Calculated properties

| compound | symmetry | system | functional | remark | result |
|---|---|---|---|---|---|
| HfSeTe | P3m1, #156 | - | PET-OMat-S (machine-learned potential) | doubtful: it includes the strain energy of another functional's geometry | E_form -1.06 eV per atom |
| Bi3Se2S | P-3m1 | (11-20) surface, 4.5 Å film | GGA-PBEsol | - | mean nearest-neighbor separation 2.631 Å; film thickness (nucleus to nucleus) 2.329 Å; shortest nearest-neighbor distance 2.579 Å |
| WMoSe3Te | C2/m, #12 | sheet, 2-layer slab | r²SCAN | - | ionisation energy 4.72 eV |
| Li4Cl3Br(010) slab | C2/m, #12 | film thickness 3.6 Å | r²SCAN | - | conduction band minimum below the vacuum level 1.40 eV |